DFT results

orthorhombic AlPtLa<sub>2</sub> (#38) by r²SCAN => modulus of elasticity in shear 10.6 GPa, Young's modulus (Y) 30.2 GPa, Poisson ratio 0.42, calculated density 7.64 g cm⁻³, inverse volume compressibility 62.1 GPa, universal elastic anisotropy (A<sub>U</sub>) 5.6
tetragonal PdIr<sub>2</sub>ScB (#123) by r²SCAN => theoretical SOC-corrected band gap 0.00 eV
tetragonal CuRhZr<sub>4</sub> (#97) by r²SCAN => DOS(E<sub>F</sub>) 1.07 per eV per atom
monoclinic BeCl<sub>2</sub>·4H<sub>2</sub>O (#14) by HSE06 => theoretical band gap 6.9 eV
cubic SnK<sub>2</sub>Cl<sub>6</sub> (#225) by HSE06 => theoretical band gap 3.7 eV
BaHfSe3 (P-1) by r2SCAN+rVV10 shifted to the HSE06 gap => RI at 589 nm (along a) 1.73, refractive index at 589 nm in a direction 59° from the b axis 2.81, principal refractive index at 589 nm (axis inclined 30° to c) 2.83
triclinic Np<sub>2</sub>TlBr<sub>8</sub> (#2) by r2SCAN+U => NN Np–Br separation 2.86 Å, NN Tl–Br separation 3.38 Å
triclinic IrRhSr<sub>2</sub>O<sub>8</sub> (#2) by r²SCAN => heat of formation -1.5 eV per atom